Compound; System; Method; Remark; net Rh atom uptake per ALD cycle at 100 °C [atoms/nm²]
Rh-on-Rh(100) thermal ALD (precursor: Rh(COD)(acac), reactant: O2); doses: 10 Pa for 2 s then 100 Pa for 10 s, with 5 s purges, acac: acetylacetonate, cod: 1,5-cyclooctadiene; a mean-field microkinetic model on rev-vdW-DF2 (worse than guessing on published processes); "this model missed its lab check; the model has no sink for the precursor's carbon, so any that stays limits growth; saturation is unsure, as dense layers rebuild the surface; no growth of Rh, with solid RhO2 favoured; that may be false, as this functional puts deposition too far uphill"; 0.00